First-principles data

At the r²SCAN-D4//ωB97X-D3(BJ) level, the protonolysis channel of the gas-phase HfF4 + (CH3)3CNH2 reaction leading to Hf((CH3)3CNH)F3 + HF (remark: the same calculation in ωB97M-V missed its lab check on transition metals' reaction enthalpies) shows a reaction enthalpy at 298 K of 101.7 kJ/mol.
At the ωB97M-V//ωB97X-D3(BJ) level, MoBr4 + SiCl4 → MoBr3Cl + SiBrCl3 (gas-phase ligand exchange) (remark: not checked against measurements) shows a reaction enthalpy at 298 K of 13.5 kJ/mol, a Gibbs energy of reaction at 100 °C and 1 bar of 3.5 kJ/mol, a Gibbs energy of reaction at 200 °C and 1 bar of 0.6 kJ/mol, a Gibbs energy of reaction at 300 °C and 1 bar of -2.2 kJ/mol and a Gibbs energy of reaction at 400 °C and 1 bar of -5.0 kJ/mol.
At the ωB97M-V//ωB97X-D3(BJ) level, the gas-phase abstraction Al(CH3CH(CH3)O)(CH3)2 + NH2 → Al(CH3CH(CH2)O)(CH3)2 + NH3 shows a reaction enthalpy at 298 K of -18.3 kJ/mol, a Gibbs energy of reaction at 100 °C and 1 bar of -17.8 kJ/mol, a Gibbs energy of reaction at 200 °C and 1 bar of -17.9 kJ/mol, a Gibbs energy of reaction at 300 °C and 1 bar of -18.2 kJ/mol and a Gibbs energy of reaction at 400 °C and 1 bar of -18.6 kJ/mol.
At the r²SCAN-D4//ωB97X-D3(BJ) level, the gas-phase reaction RuF5 + HI → RuF4I + HF (remark: the same calculation in ωB97M-V missed its lab check on transition metals' reaction enthalpies) shows a reaction enthalpy at 298 K of -103.5 kJ/mol.
At the PW6B95-D3(BJ)//ωB97X-D3(BJ) level, the insertion InF3(g) + GeH2(g) → In(GeH2F)F2(g) shows a reaction enthalpy at 298 K of -243.1 kJ/mol.
At the r²SCAN-D4//ωB97X-D3(BJ) level, the gas-phase protolysis Si(CH3)4 + CH3SH → Si(CH3)3(SCH3) + CH4 shows a reaction enthalpy at 298 K of -67.8 kJ/mol.
According to r²SCAN-D4//ωB97X-D3(BJ), the gas-phase protolysis BBr2OH + H2O → BBr(OH)2 + HBr has a reaction enthalpy at 298 K of -64.6 kJ/mol.
At the PBE0-D3(BJ)//ωB97X-D3(BJ) level, the gas-phase protolysis TiH(CH3)Cp2 + H2 → TiH2Cp2 + CH4 (remark: the same calculation in ωB97M-V missed its lab check on transition metals' reaction enthalpies) shows a reaction enthalpy at 298 K of -46.3 kJ/mol.
At the PBE0-D3(BJ)//ωB97X-D3(BJ) level, the gas-phase ligand exchange MnCp2 + AlH3 → MnHCp + AlH2Cp (remark: not checked against measurements; a ground state's spin is unsure) shows a reaction enthalpy at 298 K of 19.8 kJ/mol.
At the PW6B95-D3(BJ)//ωB97X-D3(BJ) level, the gas-phase reaction Ti(CH3O)Br3 + CH3OH → Ti(CH3O)2Br2 + HBr (remark: the same calculation in ωB97M-V missed its lab check on transition metals' reaction enthalpies) shows a reaction enthalpy at 298 K of 3.0 kJ/mol.
At the PBE0-D3(BJ)//ωB97X-D3(BJ) level, the gas-phase protolysis Ir(acac)(cod) + (CH3)3CNH2 → Ir((CH3)3CNH)(cod) + Hacac (Hacac: acetylacetone (enol), acac: acetylacetonate, cod: 1,5-cyclooctadiene) (remark: the same calculation in ωB97M-V missed its lab check on transition metals' reaction enthalpies) shows a reaction enthalpy at 298 K of 138.6 kJ/mol.
According to PW6B95-D3(BJ)//ωB97X-D3(BJ), the gas-phase ligand exchange SnH3(CH3) + BH3 → SnH4 + BH2CH3 (remark: not checked against measurements) has a reaction enthalpy at 298 K of -35.6 kJ/mol.
At the PBE0-D3(BJ)//ωB97X-D3(BJ) level, the gas-phase reaction WOCl4 + CH3CH2OH → WO(CH3CH2O)Cl3 + HCl (remark: the same calculation in ωB97M-V missed its lab check on transition metals' reaction enthalpies) shows a reaction enthalpy at 298 K of -32.5 kJ/mol.
At the PW6B95-D3(BJ)//ωB97X-D3(BJ) level, the gas-phase reaction VCl4 + H2O2 → V(OOH)Cl3 + HCl (remark: the same calculation in ωB97M-V missed its lab check on transition metals' reaction enthalpies) shows a reaction enthalpy at 298 K of -15.9 kJ/mol.
At the r²SCAN-D4//ωB97X-D3(BJ) level, the gas-phase oxidative addition Rh(EtCp) + HF → RhH(EtCp)F (remark: the same calculation in ωB97M-V missed its lab check on transition metals' reaction enthalpies) shows a reaction enthalpy at 298 K of -172.1 kJ/mol.
At the PW6B95-D3(BJ)//ωB97X-D3(BJ) level, TiH3F + AlH3 → TiH4 + AlH2F (gas-phase ligand exchange) (remark: not checked against measurements) shows a reaction enthalpy at 298 K of 57.7 kJ/mol.